Computed values

## tetragonal YHfRuAg intermetallic [#99]
hybrid DFT (HSE06) results
frequency of the lowest Γ-point optical mode (negative values denote imaginary frequencies): 87.41 cm⁻¹

## Mo2N [P-31m], on the lattice of Ta2N
hybrid DFT (HSE06) results
frequency of the lowest Γ-point optical mode (negative values denote imaginary frequencies): 119.0 cm⁻¹

## tetragonal copper mercury gallium selenide (CuHg2GaSe4) [#82], +0.75% [110]/[001] shear strain
GAM results
frequency of the lowest Γ-point optical mode (negative values denote imaginary frequencies): 31.65 cm⁻¹

## calcite-type GaBO3 [R-3c]
DFT (PBEsol) results
frequency of the lowest Γ-point optical mode (negative values denote imaginary frequencies): 214.9 cm⁻¹
mean phonon thermal conductivity κph at a temperature of 300 K: 16.82 W m-1 K-1
in-plane (⊥ c) lattice thermal conductivity at 300 K: 16.52 W m-1 K-1
κph ∥ c at 300 K: 17.42 W m-1 K-1
lattice thermal conductivity (κxx + κyy + κzz)/3 at 300 K with one isotope per element: 17.10 W m-1 K-1

## fergusonite lutetium niobate, uniaxial strain ∥ [100]: +2.4%, transverse dimensions constant
DFT (PBEsol) results
frequency of the lowest Γ-point optical mode (negative values denote imaginary frequencies): 104.8 cm⁻¹
average electronic part of the relative permittivity: 5.007
direction-averaged n(0): 2.238

## rhombohedral indium gallium aluminum antimonide (In3GaAlSb5) [#160], +1.5% [0001]/[1-100] shear strain
DFT (PBEsol) results
frequency of the lowest Γ-point optical mode (negative values denote imaginary frequencies): 26.23 cm⁻¹

## monoclinic hafnium tungsten molybdenum silicide (HfW2MoSi4) [#6]
DFT (PBEsol) results
frequency of the lowest Γ-point optical mode (negative values denote imaginary frequencies): 99.04 cm⁻¹
electron-phonon coupling constant λ: 0.540
mean free path le of conduction electrons at 300 K: 3.712 nm

## TiCoAuGa [I-4m2], at 4 GPa
PET-OMat-S (machine-learned potential) results
remark: doubtful: it relaxed to a cell whose proportions differ from the given one's by over 8%
frequency of the lowest Γ-point optical mode (negative values denote imaginary frequencies): 95.37 cm⁻¹

## trigonal magnesium lanthanum nickel arsenide (MgLaNi2As2) [#164]
DFT (PBEsol) results
frequency of the lowest Γ-point optical mode (negative values denote imaginary frequencies): 102.3 cm⁻¹

## cubic Ba2ZnSeO6 [#225]
PET-OMat-S (machine-learned potential) results
frequency of the lowest Γ-point optical mode (negative values denote imaginary frequencies): 105.3 cm⁻¹

## rhombohedral antimony, ε_biax = +0.5% in the (11-20) plane
HSE12 results
frequency of the lowest Γ-point optical mode (negative values denote imaginary frequencies): 135.7 cm⁻¹

## MoPt2Cu [P4/mmm]
HSE12s results
frequency of the lowest Γ-point optical mode (negative values denote imaginary frequencies): 98.82 cm⁻¹

## BeCdO2 [I-42d]
DFT (PBEsol) results
frequency of the lowest Γ-point optical mode (negative values denote imaginary frequencies): 118.7 cm⁻¹
mean phonon thermal conductivity κph at a temperature of 300 K: 8.944 W m-1 K-1
in-plane (⊥ c) lattice thermal conductivity at 300 K: 9.315 W m-1 K-1
κph ∥ c at 300 K: 8.201 W m-1 K-1
lattice thermal conductivity (κxx + κyy + κzz)/3 at 300 K with one isotope per element: 9.152 W m-1 K-1

## cesium sodium iron chloride double perovskite [#225], +0.75% [001]/[110] shear strain
DFT (PBEsol) results
frequency of the lowest Γ-point optical mode (negative values denote imaginary frequencies): 45.76 cm⁻¹

## MgMnPd4Au2N2 [I4/mmm]
DFT (r2SCAN) results
remark: not the ground state
frequency of the lowest Γ-point optical mode (negative values denote imaginary frequencies): 61.70 cm⁻¹

## δ-Pd2Al3 [#164], external pressure of 3 GPa
PET-OMAD-S (machine-learned potential) results
frequency of the lowest Γ-point optical mode (negative values denote imaginary frequencies): 152.4 cm⁻¹